We ran DFT (r2SCAN) on magnesium orthostannate (Pbam) and found that its one-dimensional r.m.s. amplitude of vibration of magnesium atoms at 298 K is 0.075 Å, its one-dimensional r.m.s. amplitude of vibration of tin atoms at 298 K is 0.054 Å and its one-dimensional r.m.s. amplitude of vibration of oxygen atoms at 298 K is 0.071 Å.
When BaSr4Au2O8 (I4/mmm) is calculated with DFT (r2SCAN), the one-dimensional r.m.s. amplitude of vibration of barium atoms at 298 K is 0.089 Å, the one-dimensional r.m.s. amplitude of vibration of strontium atoms at 298 K is 0.094 Å, the one-dimensional r.m.s. amplitude of vibration of gold atoms at 298 K is 0.072 Å and the one-dimensional r.m.s. amplitude of vibration of oxygen atoms at 298 K is 0.095 Å.
When AgMg2InS4 (Cm) is calculated with DFT (r2SCAN), the one-dimensional r.m.s. amplitude of vibration of silver atoms at 298 K is 0.193 Å, the one-dimensional r.m.s. amplitude of vibration of magnesium atoms at 298 K is 0.127 Å, the one-dimensional r.m.s. amplitude of vibration of indium atoms at 298 K is 0.124 Å and the one-dimensional r.m.s. amplitude of vibration of sulfur atoms at 298 K is 0.126 Å.
We ran DFT (r2SCAN) on MgBeS2 (I-42d) and found that its one-dimensional r.m.s. amplitude of vibration of magnesium atoms at 298 K is 0.101 Å, its one-dimensional r.m.s. amplitude of vibration of beryllium atoms at 298 K is 0.097 Å and its one-dimensional r.m.s. amplitude of vibration of sulfur atoms at 298 K is 0.088 Å.
When ZrNi4P2 (P42/mnm) is calculated with DFT (r2SCAN), the one-dimensional r.m.s. amplitude of vibration of zirconium atoms at 298 K is 0.065 Å, the one-dimensional r.m.s. amplitude of vibration of nickel atoms at 298 K is 0.070 Å and the one-dimensional r.m.s. amplitude of vibration of phosphorus atoms at 298 K is 0.065 Å.
We ran r2SCAN+rVV10 on ScInS3 (Cmc21) and found that its one-dimensional r.m.s. amplitude of vibration of scandium atoms at 298 K is 0.102 Å, its one-dimensional r.m.s. amplitude of vibration of indium atoms at 298 K is 0.118 Å and its one-dimensional r.m.s. amplitude of vibration of sulfur atoms at 298 K is 0.107 Å.
When Mg2MnSnO6 (R3) is calculated with r2SCAN+U, the one-dimensional r.m.s. amplitude of vibration of magnesium atoms at 298 K is 0.068 Å, the one-dimensional r.m.s. amplitude of vibration of manganese atoms at 298 K is 0.051 Å, the one-dimensional r.m.s. amplitude of vibration of tin atoms at 298 K is 0.053 Å and the one-dimensional r.m.s. amplitude of vibration of oxygen atoms at 298 K is 0.067 Å.
When AgAuIn2O4 (P-6m2) is calculated with DFT (r2SCAN), the one-dimensional r.m.s. amplitude of vibration of silver atoms at 298 K is 0.123 Å, the one-dimensional r.m.s. amplitude of vibration of gold atoms at 298 K is 0.095 Å, the one-dimensional r.m.s. amplitude of vibration of indium atoms at 298 K is 0.079 Å and the one-dimensional r.m.s. amplitude of vibration of oxygen atoms at 298 K is 0.085 Å.
When FrZnI3 (Cmc21) is calculated with r2SCAN+rVV10, the one-dimensional r.m.s. amplitude of vibration of francium atoms at 298 K is 0.206 Å, the one-dimensional r.m.s. amplitude of vibration of zinc atoms at 298 K is 0.163 Å and the one-dimensional r.m.s. amplitude of vibration of iodine atoms at 298 K is 0.183 Å.
We ran DFT (r2SCAN) on Cu2SiTe2Se (Cmc21) and found that its one-dimensional r.m.s. amplitude of vibration of copper atoms at 298 K is 0.125 Å, its one-dimensional r.m.s. amplitude of vibration of silicon atoms at 298 K is 0.097 Å, its one-dimensional r.m.s. amplitude of vibration of tellurium atoms at 298 K is 0.100 Å and its one-dimensional r.m.s. amplitude of vibration of selenium atoms at 298 K is 0.097 Å.
We ran DFT (r2SCAN) on dimagnesium nickel tetrahydride (C2/c) and found that its one-dimensional r.m.s. amplitude of vibration of magnesium atoms at 298 K is 0.106 Å, its one-dimensional r.m.s. amplitude of vibration of nickel atoms at 298 K is 0.082 Å and its one-dimensional r.m.s. amplitude of vibration of hydrogen atoms at 298 K is 0.171 Å.
When BaSc2F8 (C2/m) is calculated with DFT (r2SCAN), the one-dimensional r.m.s. amplitude of vibration of barium atoms at 298 K is 0.081 Å, the one-dimensional r.m.s. amplitude of vibration of scandium atoms at 298 K is 0.072 Å and the one-dimensional r.m.s. amplitude of vibration of fluorine atoms at 298 K is 0.097 Å.